Relaxed structures from a DFT study of interstitial H in amorphous In-Sn oxide (In:Sn = 5:1)

They can include metastable forms and reference structures, such as a clean host or a free molecule. Learned potentials proposed many of the starting structures, and made any amorphous part.

A periodic cell (HIn50O95Sn10, charge -1), relaxed in r2SCAN:
156
Lattice="12.6613 0 0 0 12.6613 0 0 0 12.6613" pbc="T T T"
Sn 0.876 4.994 0.002
In 12.629 8.425 0.106
O 4.096 3.736 0.177
In 10.162 6.028 0.16
O 3.89 10.881 0.162
In 4.363 5.784 0.311
O 10.606 8.162 0.505
O 1.992 8.924 0.541
In 7.04 8.046 0.604
In 11.421 12.421 0.587
O 7.949 10.148 0.831
In 1.691 11.123 0.84
In 9.167 2.17 0.87
O 1.518 2.932 0.987
O 5.042 8.523 1.038
O 12.226 10.494 0.981
O 11.994 5.732 1.103
O 2.393 5.875 1.079
O 0.725 0.388 1.181
In 7.17 4.712 1.406
O 8.472 6.464 1.388
O 7.984 0.536 1.547
O 10.764 1.168 1.997
In 3.409 2.904 2.034
H 12.008 4.651 2.072
O 5.461 5.813 2.137
In 6.079 0.984 2.23
In 4.396 10.279 2.225
O 5.766 3.1 2.29
O 8.783 3.598 2.303
In 2.076 7.586 2.286
O 3.975 0.934 2.448
In 0.143 2.029 2.469
O 0.064 8.175 2.454
O 6.121 11.436 2.542
O 2.452 10.979 2.708
O 12.067 3.955 2.808
Sn 7.845 10.517 2.838
O 7.268 8.507 2.917
In 11.557 9.865 2.953
O 9.708 11.122 2.99
O 3.643 8.468 3.343
In 8.811 7.085 3.447
In 5.483 7.415 3.551
O 1.389 6.178 3.702
In 10.22 3.678 3.791
In 5.534 4.313 3.945
In 12.053 6.747 3.941
In 10.463 0.22 3.981
O 1.488 1.58 3.996
O 10.398 8.444 4.008
In 2.828 12.63 3.965
O 3.39 3.639 4.096
O 7.225 5.705 4.089
O 10.24 5.725 4.105
O 12.09 11.533 4.093
O 6.909 0.867 4.206
O 11.427 2.043 4.398
O 4.397 10.822 4.414
O 4.444 5.963 4.65
O 7.497 10.531 4.989
Sn 2.482 5.316 5.081
O 0.891 9.313 5.204
In 3.045 9.453 5.214
In 5.866 12.002 5.156
O 8.973 3.403 5.517
O 5.994 3.134 5.601
O 5.568 8.188 5.633
O 4.181 0.617 5.701
O 9.28 0.618 5.66
In 0.434 2.162 5.719
O 2.019 11.669 5.668
Sn 7.573 1.849 5.831
O 8.426 7.502 5.76
O 0.845 4.359 5.862
In 8.054 5.335 5.978
O 11.988 7.09 6.02
O 2.712 7.342 6.05
Sn 0.136 11.066 5.968
In 3.942 2.685 6.171
In 10.33 8.336 6.24
Sn 7.18 9.018 6.361
O 12.338 0.266 6.571
O 10.921 10.443 6.586
In 4.688 6.524 6.722
O 3.447 4.731 6.777
O 6.862 0.108 6.892
In 0.938 8.038 6.929
In 9.014 11.689 6.918
O 2.139 1.928 7.2
O 3.548 10.157 7.193
O 6.4 5.38 7.254
In 3.194 12.299 7.324
O 8.746 9.663 7.371
O 11.972 2.781 7.492
O 9.529 5.303 7.48
O 7.796 2.707 7.707
In 9.931 3.228 7.653
In 0.525 4.611 7.915
O 0.471 9.901 7.923
O 6.32 9.869 8.049
O 4.713 2.484 8.15
O 10.663 7.803 8.406
In 0.116 0.886 8.487
Sn 6.225 3.806 8.562
O 1.141 6.753 8.557
O 4.378 7.489 8.561
O 8.833 -0.001 8.744
Sn 4.451 9.592 8.839
In 11.107 9.938 8.809
O 1.864 12.42 8.863
In 6.702 0.266 9.038
O 7.558 7.572 8.955
Sn 9.19 6.394 9.119
In 2.845 2.471 9.206
O 4.682 11.944 9.182
O 2.056 4.36 9.351
O 11.719 4.961 9.362
In 3.014 6.13 9.52
O 11.747 11.937 9.467
O 10.132 2.503 9.625
O 4.993 4.933 9.728
O 7.828 4.892 9.709
Sn 7.501 9.53 9.798
In 12.147 7.029 9.906
In 1.111 10.739 9.896
O 0.769 2.171 10.026
O 6.547 2.261 10.02
O 9.442 10.013 9.987
O 2.947 9.723 10.171
In 6.014 6.71 10.251
In 10.125 0.315 10.376
O 5.562 8.959 10.473
O 12.323 9.225 10.608
O 7.034 11.396 10.557
In 8.438 3.203 10.806
In 11.705 3.379 10.825
O 10.178 6.644 10.814
O 3.412 1.622 11.064
In 4.037 12.233 11.229
O 3.798 6.91 11.281
O 7.979 8.427 11.471
O 8.708 1.248 11.64
O 0.661 6.781 11.595
O 1.746 11.982 11.561
O 11.671 1.307 11.785
In 5.379 2.495 11.818
In 1.275 1.411 11.979
In 3.789 8.911 11.969
In 9.66 9.568 12.057
O 9.88 11.634 12.125
O 10.021 3.921 12.18
O 6.338 6.233 12.272
In 7.616 12.154 12.433
O 5.647 0.509 12.459
O 7.221 3.329 12.545

A periodic cell (HIn50O95Sn10, charge -1), relaxed in HSE06:
156
Lattice="12.6613 0 0 0 12.6613 0 0 0 12.6613" pbc="T T T"
Sn 0.852 5.021 0.002
In 12.617 8.463 0.078
O 3.873 10.88 0.139
O 4.137 3.728 0.201
In 10.169 6.034 0.158
In 4.36 5.776 0.307
O 10.608 8.175 0.456
O 1.971 8.934 0.54
In 7.026 8.035 0.61
In 11.421 12.424 0.565
O 7.947 10.159 0.84
In 1.683 11.128 0.829
In 9.184 2.169 0.875
O 1.551 2.89 1
O 5.042 8.557 1.03
O 12.213 10.504 0.992
O 11.978 5.725 1.117
O 2.383 5.899 1.061
O 0.711 0.379 1.159
In 7.178 4.694 1.434
O 8.475 6.45 1.382
O 7.955 0.574 1.529
O 10.763 1.134 1.995
In 3.419 2.9 2.035
H 11.989 4.617 2.057
O 5.479 5.83 2.122
In 4.392 10.302 2.208
In 6.099 1.003 2.294
O 5.796 3.114 2.323
O 8.798 3.584 2.304
In 2.05 7.593 2.284
O 4.009 0.96 2.491
In 0.154 2.005 2.459
O 0.05 8.195 2.472
O 6.12 11.438 2.519
O 2.476 11.029 2.677
O 12.037 3.899 2.764
Sn 7.816 10.495 2.843
O 7.26 8.483 2.906
In 11.511 9.867 2.943
O 9.665 11.118 3.011
O 3.625 8.482 3.326
In 8.802 7.06 3.45
In 5.456 7.423 3.53
O 1.375 6.188 3.71
In 10.223 3.673 3.796
In 12.044 6.78 3.945
In 10.458 0.209 3.983
O 1.47 1.558 4.002
In 5.53 4.319 3.965
O 10.363 8.446 4.001
In 2.839 12.637 3.976
O 3.385 3.649 4.08
O 7.242 5.675 4.096
O 10.264 5.722 4.072
O 12.046 11.492 4.127
O 6.912 0.846 4.243
O 11.415 2.029 4.398
O 4.391 10.84 4.413
O 4.439 5.969 4.63
O 7.429 10.503 4.956
Sn 2.48 5.31 5.065
O 0.932 9.328 5.234
In 3.063 9.453 5.216
In 5.858 12.001 5.192
O 8.975 3.397 5.521
O 5.991 3.108 5.589
O 5.571 8.168 5.623
O 4.18 0.619 5.731
O 9.268 0.59 5.659
In 0.423 2.152 5.719
O 2.016 11.683 5.668
O 8.42 7.491 5.771
Sn 7.579 1.843 5.851
O 0.86 4.352 5.873
In 8.052 5.323 5.989
O 11.975 7.151 6.005
O 2.712 7.335 6.044
Sn 0.146 11.061 5.981
In 3.954 2.688 6.193
In 10.312 8.361 6.245
Sn 7.172 9.015 6.337
O 12.367 0.261 6.584
O 10.946 10.448 6.635
O 3.461 4.73 6.736
In 4.684 6.517 6.709
O 6.867 0.112 6.913
In 0.945 8.034 6.929
In 9.053 11.702 6.959
O 2.145 1.946 7.216
O 6.392 5.364 7.239
O 3.592 10.172 7.182
O 8.746 9.677 7.298
In 3.185 12.289 7.319
O 11.966 2.772 7.488
O 9.522 5.303 7.491
O 7.803 2.724 7.7
In 9.936 3.243 7.672
In 0.55 4.577 7.922
O 0.492 9.895 7.929
O 6.338 9.829 8.054
O 4.718 2.524 8.165
O 10.657 7.796 8.416
In 0.132 0.884 8.495
O 4.362 7.497 8.539
Sn 6.24 3.816 8.575
O 1.14 6.75 8.554
O 8.833 0.004 8.763
Sn 4.463 9.589 8.832
In 11.134 9.931 8.835
O 1.871 12.411 8.856
O 7.562 7.561 8.99
In 6.707 0.256 9.057
Sn 9.181 6.395 9.12
In 2.857 2.477 9.213
O 4.698 11.934 9.197
O 2.094 4.369 9.325
O 11.758 4.936 9.36
In 3.019 6.146 9.511
O 11.738 11.953 9.461
O 10.13 2.515 9.633
O 7.843 4.872 9.696
O 5.011 4.965 9.711
Sn 7.494 9.519 9.815
In 12.139 7.003 9.891
In 1.135 10.735 9.888
O 0.778 2.174 10.027
O 6.554 2.262 10.02
O 9.438 9.969 9.969
O 2.964 9.72 10.158
In 6.002 6.726 10.255
In 10.129 0.333 10.379
O 5.557 8.95 10.462
O 12.352 9.24 10.592
O 7.065 11.385 10.56
In 8.443 3.21 10.823
In 11.706 3.378 10.831
O 10.179 6.595 10.799
O 3.413 1.625 11.058
In 4.031 12.238 11.22
O 3.77 6.912 11.285
O 7.963 8.444 11.492
O 0.605 6.797 11.606
O 1.743 11.987 11.555
O 8.72 1.257 11.653
O 11.678 1.312 11.778
In 5.396 2.482 11.825
In 1.281 1.419 11.978
In 3.777 8.912 11.969
In 9.626 9.587 12.062
O 9.881 11.638 12.109
O 10.028 3.919 12.181
O 6.31 6.262 12.261
O 5.643 0.495 12.406
In 7.604 12.168 12.439
O 7.214 3.355 12.54
